Calculated properties

[HSE06 with spin-orbit coupling] Mg3AsP in P3m1, #156: excess of the least direct gap over the band gap by HSE06 with spin-orbit coupling = 0.50 eV, narrowing of HSE06's band gap by spin-orbit coupling = 0.02 eV
[PBEsol] Zr36SiO36 in Cm, #8: formation energy = -2.70 eV/atom
[r²SCAN+rVV10] TaRuSb in F-43m: magnetic moment = 0.00 μB/atom
[r2SCAN] gadolinium digermanate (Gd2Ge2O7) in Fd-3m, #227, (211) surface: ionization potential = 5.65 eV
[r2SCAN] Ni27Au14Ge10 in P-3: calculated band gap = 0.00 eV
[PBEsol] NaNd2Co2Si2 in I4/mmm, #139: shear modulus = 30 GPa, Young's modulus = 71 GPa
[r²SCAN+rVV10] GeSb4Te4 in P-3m1, #164: mean surface energy of the equilibrium shape = 0.34 J/m², share of the equilibrium shape on its main form of face = 46 %, flatness of the equilibrium shape = 2.2, elongation of the equilibrium shape = 1, sphericity of the equilibrium shape = 0.82, formation energy of a 5 nm particle = 0.022 eV per atom
[r2SCAN] Ca3Sn2O7 in Amm2, #38: volume = 13.2 Å³/atom
[r²SCAN+rVV10] WSb11As12Te36 in Pm, #6: largest atomic moment = 1.71 μB, magnetisation = 0.00 T, lead of parallel spins over the best other order = -8 meV per magnetic atom
[r²SCAN+rVV10] Hg2ScIn3Sn2S12 in Imm2, #44: bulk modulus = 58 GPa
[r2SCAN] K3HgInTeS3 in P21/c, #14: bulk modulus = 19 GPa
[r²SCAN+rVV10] Ca5Te3 in I4/mmm: volume = 36.1 Å³/atom
[r²SCAN+rVV10] NaLi7Zn4Ge4Se8S8 in P1, #1: bulk modulus = 41 GPa
[r²SCAN+rVV10] CdZnTe2 (10-14) in R3m, #160: surface energy = 0.47 J/m2
[HSE06] Ni5Ta4O15 in P-3, #147 (remark: the magnetic order is undecided): largest atomic moment = 1.72 μB, magnetisation = 0.00 T, lead of parallel spins over the best other order = -4 meV per magnetic atom
[r²SCAN+rVV10] Sr3TeSe2 in Immm, #71: bulk modulus = 43 GPa
[r2SCAN] Ti30WMo6N39 in P-31m, #162: magnetic moment = 0.00 μB/atom
[r²SCAN+rVV10] Zn5S3F4 in P-4m2, #115: binding energy of a hydrogen-like donor = 74.1 meV, orbital radius of a hydrogen-like donor = 12.5 Å, static permittivity that screens a point charge = 7.8
[r2SCAN] Li2ZnSiC2 in I-42d, #122: volume = 9.3 Å³/atom
[r2SCAN] Fe3GaSe2 in P63/mmc, #194: volume = 18.5 Å³/atom
[r2SCAN] Ca5Pt3 (0001) in P63/mcm, #193: surface energy = 0.65 J/m2
[r2SCAN] fcc aluminium: elongation of the equilibrium shape = 1, flatness of the equilibrium shape = 1, mean surface energy of the equilibrium shape = 0.99 J/m², formation energy of a 5 nm particle = 0.128 eV per atom, sphericity of the equilibrium shape = 0.94 [expt.: mean surface energy = 1.14 J/m² (at 23-32% of melting temperature, possibly oxidized surface, void annealing)]
[RPA, on RPBE's structures] Mg2PtTi2O8 in C2/m, (100) surface, sites: 1: adsorption energy of OH in the RPA = 1.43 eV
[HSE06] MgCdTe2 in P-4m2, #115: calculated least direct gap = 1.97 eV, calculated band gap with spin-orbit coupling = 1.67 eV
[r2SCAN] Zn2GaPN4 in P21: density = 5.60 g/cm³, energy above competing phases = 11 meV/atom, cohesive energy = 4.14 eV/atom
[r2SCAN] Mg2CdAs2 (01-11) in P-3m1, #164: surface energy = 0.52 J/m2
[revTPSS] Mg3Hf4ZrN8 in P-4m2, #115: magnetic moment = 0.00 μB/atom
[r2SCAN] Pd4Pt2SnSi2 in Pm, #6: density = 11.96 g/cm³, cohesive energy = 5.14 eV/atom, states at Fermi level = 0.19 per eV per atom
[HSE06] ThPtPb in F-43m, #216: calculated least direct gap = 0.59 eV, calculated band gap with spin-orbit coupling = 0.42 eV
[r²SCAN+U] CaNiVO5 in P-1, #2: volume = 11.8 Å³/atom
[r²SCAN+rVV10] Li2ZnGaAlS5 in C2, #5: density = 2.86 g/cm³, energy above competing phases = 15 meV/atom, cohesive energy = 3.95 eV/atom
[r2SCAN] CaLaN3 in Cmcm, #63: bulk modulus = 92 GPa